DFT results

Compound & Space group & Case & lab value & Functional & Remark & Result \\
\hline
Sn2Ge3SiO12 & Cmm2 & - & - & r2SCAN & - & ΔH_f -1.95 eV/atom \\
Ni7Be4Zn2Si & P4/mmm, tetragonal & - & - & r2SCAN & - & crystal density 7.31 g/cm3; signed distance to the hull of all other phases (positive above) 17 meV atom⁻¹; E_coh 4.35 eV/atom; N(E_F) 0.32 per eV per atom \\
Tb2MgGe2H & P4/mbm, tetragonal & - & - & PBEsol & 4f moments left out & magnetization M 0.00 μB per atom \\
Ra3PbO & P63/mmc, hexagonal & temperature: 300, bands: hse06, doping: 20 & - & Boltzmann transport with scattering in proportion to the density of states (r²SCAN's bands fitted to HSE06's, with spin-orbit coupling) & - & thermoelectric power for 10²⁰ electrons/cm³ at 300 K assuming a relaxation time inversely proportional to the density of states -2 μV/K; Seebeck coefficient α at 300 K for 10²⁰ cm⁻³ hole doping with relaxation time τ ∝ 1/DOS 0.0 μV/K \\
Sb4B2O9 & P21, monoclinic & - & - & HSE06 & - & theoretical bandgap energy 4.56 eV \\
Li2SiS3 & Cmc21, orthorhombic & - & - & HSE06 & - & theoretical bandgap energy 4.14 eV \\
ScSbS3 & Pnma, orthorhombic & - & - & r²SCAN+D4 & - & theoretical bandgap energy 1.68 eV \\
Bi6WO12 & R-3, rhombohedral & - & - & HSE06 & - & theoretical direct gap E_g^dir 3.67 eV \\
LiSc7B8O4 & P-3m1 & (0001) surface & - & r2SCAN & - & work function Φ 2.42 eV \\
K2LiSi4As5Te2 & Cmc21, orthorhombic & - & - & r2SCAN & - & shear modulus μ 18 GPa; tensile modulus 46 GPa \\
Mg14Ti7O12N9 & P-3m1 & - & - & PBEsol & - & magnetization M 0.00 μB per atom \\
HgP2 & Pna21 & - & - & HSE06 & - & theoretical bandgap energy 1.97 eV \\
Li2ZrS3 & C2/m, monoclinic & - & - & r2SCAN & - & bulk modulus B 51 GPa \\
Au4Sn & R-3m & - & - & r²SCAN+rVV10 & - & ΔH_f 0.05 eV/atom \\
SrTi2O5 & Cmcm, orthorhombic & - & - & r2SCAN & - & ion-clamped dielectric constant 5.22; min. optical phonon freq. (Γ point) 78 1/cm; wavenumber of the highest vibrational mode at the Brillouin zone center with TO–LO splitting 757 1/cm; mean polar phonon frequency 144 1/cm; smallest principal static dielectric constant 28.9 \\
ZrTiNb & P3m1, trigonal & - & ZrTiNb (Im-3m): Young's modulus 88 GPa (polycrystal, 298 K, tensile test) & r2SCAN & - & shear modulus μ 28 GPa; tensile modulus 77 GPa \\
CuMn2P2N5 & Cmc21 & - & - & harmonic phonons (r²SCAN+rVV10, with PBEsol+U's Born charges) & - & min ω_opt(Γ) (r2SCAN, < 0 if imaginary) 78 1/cm; ω_max(Γ) (r2SCAN, no LO-TO splitting) 1059 1/cm; DFT (r2SCAN) frequency of the lowest-lying period-doubling lattice mode (imaginary taken as negative) 63 1/cm; largest-magnitude imaginary frequency in the r2SCAN phonon spectrum (shown as negative, 0 if none) 0 1/cm; maximum phonon wavenumber at the r2SCAN level 1071 1/cm; r2SCAN phonon frequency averaged over all modes 469 1/cm \\
ErSCl & Pmmn, orthorhombic & - & - & r²SCAN+rVV10 & - & average volume per atom 25.7 A^3/atom \\
Al4Si3N8 & P3m1, trigonal & - & - & r2SCAN & without LO-TO splitting & highest Γ-point phonon frequency 1001 1/cm \\
ZnPbP8 & P4/nmm, tetragonal & temperature: 600 & - & scattering in proportion to the density of states in r²SCAN with spin-orbit coupling & - & undoped Seebeck coefficient at 600 K (scattering rate proportional to the DOS) -175 μV/K \\
CoBe4Si & F-43m, cubic & - & - & r2SCAN & - & ΔH_f -0.15 eV/atom \\
TiPd5Hg2 & I4/mmm, tetragonal & - & - & r2SCAN & - & magnetization M 0.00 μB per atom \\
Na3Fe2CoAs3 & Pmmn, orthorhombic & - & - & r2SCAN & - & shear modulus μ 30 GPa; tensile modulus 74 GPa \\
Bi3TeSe6 & P21/m & - & - & r²SCAN+rVV10 & - & average volume per atom 30.3 A^3/atom \\
Nb4ZnGa9 & Cmmm, orthorhombic & spin-orbit: if heavy & - & r2SCAN & - & logarithmic average phonon frequency ω_log in r2SCAN, including any spin-orbit correction 16.0 meV; London magnetic penetration depth of the defect-free crystal (r2SCAN plus any SOC correction) 90 nm; intrinsic coherence length ξ_0 (r²SCAN, SOC-corrected where applicable) 121 nm; spread of the SC gap Δ(k) over the FS (r2SCAN, incl. any SOC correction) 63 %; λ⟨ω²⟩ (r2SCAN, with any SOC correction) 209 meV² \\
CaBi2 & Cmcm, orthorhombic & - & band gap 0 eV (a metal, no gap) & r²SCAN+rVV10 & - & theoretical bandgap energy 0.00 eV \\
thallium(I) sulfide (Tl2S) & P-3m1, trigonal & - & Tl2S (R-3): band gap 1.2 eV & HSE06+D3 & - & theoretical bandgap energy 0.00 eV \\
CaCu2SnGeTe4 & P1, triclinic & - & - & r²SCAN+rVV10 & - & ΔH_f -0.46 eV/atom \\
BaBi2 & Cmcm & - & - & r²SCAN+rVV10 & - & ΔH_f -0.79 eV/atom \\
InGaSe3 & C2/m & - & - & r²SCAN+rVV10 & - & crystal density 5.60 g/cm3; signed distance to the hull of all other phases (positive above) 52 meV atom⁻¹; E_coh 3.40 eV/atom \\
Ba2La2Nd2Mg3HfTa2O18 & P21/c, monoclinic & neutral O-site vacancy & - & r2SCAN & 4f moments left out & vacancy formation energy of the most electronegative element 6.45 eV; total magnetic moment difference (cell with one vacancy minus perfect cell) 0.00 μB \\
CoPdCu2 & P-6m2, hexagonal & - & - & r2SCAN & - & crystal density 9.76 g/cm3; signed distance to the hull of all other phases (positive above) 156 meV atom⁻¹; E_coh 4.08 eV/atom; N(E_F) 0.44 per eV per atom \\